First-principles data

When a free-standing 2D crystal of MoS4Sn (biaxial strain ε_∥ = +2%) is calculated with DFT-PBEsol, the density of states within about 0.2 eV of the Fermi level is 0.437 states/eV per atom, the energy relative to the unstrained cell is 8.691 meV/atom and the mean in-plane stress, positive in tension is 1.750 N/m. When trigonal AgAuCuSn [P3m1] (-3% equibiaxial strain in (0001)) is calculated with DFT-PBE, the density of states within about 0.2 eV of the Fermi level is 0.412 states/eV per atom and the mean Fermi velocity is 9.032 10⁵ m/s. When orthorhombic Ge4NbTaTi2 [Pmmm] (pressure: 16 GPa) is calculated with r²SCAN+rVV10, the density of states within about 0.2 eV of the Fermi level is 0.456 states/eV per atom. We ran rev-vdW-DF2 on rhombohedral CGeSiSn [R3m] and found that its density of states within about 0.2 eV of the Fermi level is 0.374 states/eV per atom and its mean Fermi velocity is 8.065 10⁵ m/s.